DFT-PBEsol gives the (100) surface of BaMgAuGa2 [Imm2] (11.1 Å film) a density of states within about 0.2 eV of the Fermi level of 0.689 states/eV per atom.

r2SCAN+SOC predicts that the Zr₂NbPd(110) surface [P4/mmm, tetragonal] (film thickness 9.5 Å) has a density of states within about 0.2 eV of the Fermi level of 1.121 states/eV per atom.

TM gives a (110) film of TiNbO4 (about 7 Å thick ({100} on the underlying tetragonal axes), with Se for the outermost O) a density of states within about 0.2 eV of the Fermi level of 0.398 states/eV per atom.

r2SCAN+SOC gives the Pd₅Se(100) surface [C2/m, monoclinic] (film thickness 7.7 Å) a density of states within about 0.2 eV of the Fermi level of 0.876 states/eV per atom.

DFT-r2SCAN predicts that the PdZn₃(100) surface [I4/mmm, tetragonal] (film thickness 5.5 Å) has a density of states within about 0.2 eV of the Fermi level of 0.342 states/eV per atom.

DFT (LDA) predicts that the Sc₃NiGa₃Ge₂(101̄0) surface [P6̄2m, hexagonal] (film thickness 22.9 Å) has a density of states within about 0.2 eV of the Fermi level of 0.459 states/eV per atom.

DFT-r2SCAN gives a slab model of the (110) surface of ZrTaC (slab thickness of about 9 Å, surface indexed in the ordered cell) a density of states within about 0.2 eV of the Fermi level of 0.647 states/eV per atom.

DFT (LDA) predicts that a slab model of the (100) surface of CuZn₂Al (slab thickness of about 9 Å, surface indexed in the ordered cell) (remark: doubtful) has a density of states within about 0.2 eV of the Fermi level of 0.299 states/eV per atom.

DFT-r2SCAN gives CaLa₂Pt₂PdSn₃ [Amm2, orthorhombic] a density of states within about 0.2 eV of the Fermi level of 0.372 states/eV per atom.

HSE12s gives the GdGa₂(112̄0) surface [P6/mmm, hexagonal] (film thickness 4.2 Å) a density of states within about 0.2 eV of the Fermi level of 0.750 states/eV per atom, a spin polarisation near the Fermi level of 6.21 % and a largest spin moment on one atom of 7.277 μB.

DFT (LDA) predicts that the (10-11) surface of PtAg [P-3m1] (9.3 Å film) has a density of states within about 0.2 eV of the Fermi level of 0.851 states/eV per atom.

DFT-PBEsol gives the (100) surface of Ir3RhAl4 [I4/mmm] (8.4 Å film) a density of states within about 0.2 eV of the Fermi level of 0.416 states/eV per atom.

HISS predicts that TaMn₂Si [Fm3̄m, cubic] has a density of states within about 0.2 eV of the Fermi level of 0.415 states/eV per atom, a spin polarisation near the Fermi level of -100 % and a largest spin moment on one atom of 0.824 μB.

DFT-HSE06 gives PrCuSb2 [P4/nmm] a density of states within about 0.2 eV of the Fermi level of 0.282 states/eV per atom, a spin polarisation near the Fermi level of 4.03 % and a largest spin moment on one atom of 2.004 μB.

DFT-r2SCAN predicts that Pd₄Cu₅ [Immm, orthorhombic] has a density of states within about 0.2 eV of the Fermi level of 0.447 states/eV per atom.

DFT-HSE06 gives the (100) surface of Ca2Pd6Sb [C2/m] (19.0 Å film) a density of states within about 0.2 eV of the Fermi level of 0.357 states/eV per atom.

DFT (LDA) gives the (111) surface of Rh3Ni [Pm-3m] (8.6 Å film) a density of states within about 0.2 eV of the Fermi level of 1.898 states/eV per atom, a spin polarisation near the Fermi level of 1.01 % and a largest spin moment on one atom of 0.634 μB.

DFT (LDA) gives the (0001) surface of NbNi3 [P63/mmc] (8.5 Å film) a density of states within about 0.2 eV of the Fermi level of 0.702 states/eV per atom.

mTASK predicts that the Sc₂SeS(112̄0) surface [R3m, rhombohedral] (film thickness 10.9 Å) has a density of states within about 0.2 eV of the Fermi level of 0.390 states/eV per atom.

MVS gives the (111) surface of Cu3Zn [Pm-3m] (4.2 Å film) (remark: doubtful: the k-mesh, or the interpolation on it, may be too coarse) a density of states within about 0.2 eV of the Fermi level of 0.350 states/eV per atom.

DFT-r2SCAN predicts that Ni₂CuIn₂ [P3m1, trigonal] has a density of states within about 0.2 eV of the Fermi level of 0.563 states/eV per atom.

r2SCAN+D3(BJ)-ATM predicts that the (11-20) surface of MgSc2N [P63/mmc] (8.0 Å film) has a density of states within about 0.2 eV of the Fermi level of 0.954 states/eV per atom.

PBEsol+SOC predicts that a slab model of the (010) surface of La₃RuSn (around 7 Å in thickness, indices relative to the ordered structure's axes, outermost La exchanged for Lu) has a density of states within about 0.2 eV of the Fermi level of 1.092 states/eV per atom.

optB86b-vdW predicts that the (010) surface of MoCr [Cmmm] (6.4 Å film) has a density of states within about 0.2 eV of the Fermi level of 1.164 states/eV per atom, a spin polarisation near the Fermi level of -2.95 % and a largest spin moment on one atom of 1.012 μB.

DFT (LDA) predicts that the CaCu₂Al₂(100) surface [P4/nmm, tetragonal] (film thickness 4.1 Å) (remark: doubtful) has a density of states within about 0.2 eV of the Fermi level of 0.595 states/eV per atom.

DFT (LDA) gives SrCu2As2 [P4/nmm] a density of states within about 0.2 eV of the Fermi level of 0.352 states/eV per atom.

SG4 gives the Zr₂V₃Ru(101̄0) surface [P6₃/mmc, hexagonal] (film thickness 4.5 Å) a density of states within about 0.2 eV of the Fermi level of 1.570 states/eV per atom.

WC predicts that TiAuAl [I4mm, tetragonal] has a density of states within about 0.2 eV of the Fermi level of 0.552 states/eV per atom and a mean Fermi velocity of 3.920 10⁵ m/s.

vdW-DF-cx gives the Hf₃NbCN₂(010) surface [Imm2, orthorhombic] (film thickness 9.0 Å) a density of states within about 0.2 eV of the Fermi level of 0.525 states/eV per atom.

r2SCAN+SOC gives the PtTe₅(100) surface [P2/m, monoclinic] (film thickness 20.4 Å) a density of states within about 0.2 eV of the Fermi level of 0.396 states/eV per atom.

DFT-HSE06 gives the (11-20) surface of Pt2NiCuAl6 [P3m1] (4.1 Å film) (remark: doubtful) a density of states within about 0.2 eV of the Fermi level of 0.307 states/eV per atom.

DFT-PBEsol gives the L21 ZrCo₂Al(110) surface (film thickness 4.2 Å) a density of states within about 0.2 eV of the Fermi level of 0.656 states/eV per atom and a largest spin moment on one atom of 0.000 μB.